Computed values

Formula & Space group & System & Functional & Result & measured \\
\hline
K2NiF4-type Sr₂MnO₄ & - & biaxially strained by +1.6% in the (001) plane & r²SCAN+rVV10 & largest spin moment on one atom 2.784 μB & unstrained Sr2MnO4 (K2NiF4 type, I4/mmm): ordered moment 2.42 μB (for Mn, along c, neutron diffraction) \\
Na4FeF7 & F-43m & - & r2SCAN & largest spin moment on one atom 4.310 μB & - \\
GdTlMo₂O₈ & P4/nnc & - & PBE+U & largest spin moment on one atom 6.840 μB & - \\
CdMnCl₄ & - & free-standing 2D crystal, -1% in-plane uniaxial strain perpendicular to the shortest lattice vector & PBEsol & largest spin moment on one atom 4.324 μB; energy relative to the unstrained cell 0.562 meV/atom; uniaxial stress, positive in tension -0.295 N/m & - \\
RbCr3TaO9 & Pmn21 & - & r2SCAN & largest spin moment on one atom 2.350 μB & - \\
NiV₂O₆ & - & free-standing 2D crystal, biaxial in-plane strain ε = +1.5% & PBEsol+U & largest spin moment on one atom 1.649 μB & - \\
BaCuO₂ & Pmma & - & HSE06 & largest spin moment on one atom 0.667 μB & - \\
Li2FeF4 & P4122 & - & r2SCAN & largest spin moment on one atom 3.710 μB & - \\
CaFeOS & Cmc2₁ & external pressure of 4 GPa & PBE & largest spin moment on one atom 2.890 μB & - \\
Sr₃V₂O₆ & C2/m & - & PBE+U & largest spin moment on one atom 1.840 μB & - \\
LiFeGeO₄ & P6₂22 & - & r2SCAN & largest spin moment on one atom 4.070 μB & - \\
CsK2Mn2O4 & Fddd & - & PBE+U & largest spin moment on one atom 4.330 μB & - \\